(11-20)-plane 180° domain wall of wz-MgTe, armchair inversion domain boundary, +3% biaxial strain perpendicular to the c axis / HSE06 on r²SCAN+rVV10 geometries (remark: not checked against measurements) / wall energy: 55 mJ/m² / barrier for the whole wall to move one step: 65.0 mJ/m²
(21-30)-plane 180° domain wall of wz-CuI, IDB*-type boundary kinked every 2½ cells, advancing by displacement of its kinks, biaxially strained by +3% in the plane normal to the polar axis / DFT-r2SCAN (remark: not checked against measurements) / wall energy: 43.5 mJ/m² / barrier for the whole wall to move one step: 32.2 mJ/m² / change in polarization across the wall: 48.7 μC/cm²
180° wall with an (010) wall plane in the polar o-phase (Pca2_1) of Hf<sub>0.5</sub>Zr<sub>0.5</sub>O<sub>2</sub>, with the tetragonal pattern reversed and the polar layers shifted by half a cell, cations ordered in planes that alternate along a / DFT-PBEsol (remark: not checked against measurements) / wall energy: 352.3 mJ/m² / change in polarization across the wall (with oxygen staying in its cation tetrahedron): 109.0 μC/cm²
180° wall with an (010) wall plane in the polar o-phase (Pca2_1) of HfO<sub>2</sub>, with the tetragonal pattern reversed and the polar layers in register, which is locally Pbca, strained across the polar axis by 0% along a and +3% along b / r²SCAN+rVV10 (remark: not checked against measurements) / wall energy: -11 mJ/m² / barrier for the whole wall to move one step (with oxygen crossing the cation plane): 261.7 mJ/m² / field that removes the barrier for the whole wall to move at 0 K (with oxygen crossing the cation plane): 17 MV/cm / change in polarization across the wall (with oxygen crossing the cation plane): 137.2 μC/cm² / expansion across the wall: -2 pm
(11-20)-plane 180° domain wall of wz-Zn<sub>0.833</sub>Mg<sub>0.167</sub>O, armchair inversion domain boundary, single random configuration of 240 sites / r²SCAN+rVV10 (remark: not checked against measurements) / wall energy: 205 mJ/m² / mean barrier for the wall to move one step, held flat: 126 mJ/m²
180° wall with an (010) wall plane in the polar o-phase (Pca2_1) of ZrO<sub>2</sub>, under a biaxial strain of +2% in the two directions perpendicular to the polar axis, with the tetragonal pattern kept and the polar layers in register / DFT-PBEsol (remark: not checked against measurements) / wall energy: 239 mJ/m² / change in polarization across the wall (with oxygen staying in its cation tetrahedron): 93.1 μC/cm²
(10-10)-plane 180° domain wall of wz-Al<sub>0.667</sub>Sc<sub>0.167</sub>Y<sub>0.167</sub>N, zigzag inversion domain boundary (IDB*), single random configuration of 216 sites / PBEsol on r²SCAN+rVV10 geometries (remark: not checked against measurements) / wall energy: 144 mJ/m² / mean barrier for the wall to move one step, held flat: 337 mJ/m²
(10-10)-plane 180° domain wall of wz-Al<sub>0.704</sub>Sc<sub>0.296</sub>N, zigzag inversion domain boundary (IDB*), single random configuration of 216 sites / r²SCAN+rVV10 (remark: not checked against measurements) / wall energy: 170 mJ/m² / mean barrier for the wall to move one step, held flat: 374 mJ/m²